Computed values

C26H12F6P2S4 (space group P-1)
functional: PET-MAD-S 1.6+D3(BJ) (machine-learned potential)
average volume per atom: 12 Å³/atom

rock-salt CdS
functional: GGA-PBEsol
remark: doubtful: the gap is so narrow that the bands may be crossed or inverted
computed energy gap: 0.1 eV
experiment: CdS (P63mc): band gap 2.42 eV (bulk)

hexagonal Hf3Co2Ga3 (space group P-62m, no. 189)
functional: r²SCAN
average volume per atom: 16 Å³/atom

orthorhombic TaS2 (space group Fmm2, no. 42), on the lattice of TaSe2
functional: HSE12
electronic DOS in a window of about ±0.2 eV centered on the Fermi energy: 0.644 states/eV per atom
average Fermi velocity: 3.161 10⁵ m/s

monoclinic GdYO4 (space group Cm, no. 8)
functional: GGA-PBEsol
computed energy gap: 2.9 eV

trigonal TaWV2S8 (space group P3m1, no. 156)
functional: HSE06+D3(BJ)
magnetic moment: 0.2 μB per atom

cubic Fr2AgCl6 (space group Fm-3m, no. 225)
functional: PET-MAD-S 1.6 (machine-learned potential)
remark: without LO-TO splitting
highest optical phonon frequency at Γ: 260 cm-1

InB3AsSb3 (space group Amm2)
functional: MACE-MPA-0 (machine-learned potential)
bulk elastic modulus: 79 GPa

tetragonal Cd2OSe (space group I-42d, no. 122), at 2 GPa
functional: r²SCAN
average volume per atom: 21 Å³/atom

monoclinic C6N6Se3 (space group P21/m, no. 11)
functional: BEEF-vdW
computed energy gap: 0.5 eV

orthorhombic C3H3BrO2 (space group Cmc21, no. 36), at 2 GPa
functional: vdW-DF-C09
hole conductivity effective mass (directional harmonic mean): 4.103 m₀

monoclinic YSi2 (space group C2/m, no. 12)
functional: HSE
electronic DOS in a window of about ±0.2 eV centered on the Fermi energy: 0.143 states/eV per atom
Voigt–Reuss–Hill shear modulus: 62.13 GPa
VRH Young's modulus: 153.0 GPa
relative total energy (I41/amd phase taken as zero): -39.43 meV atom⁻¹
ν_VRH: 0.231
polycrystalline longitudinal sound velocity: 6.584 km/s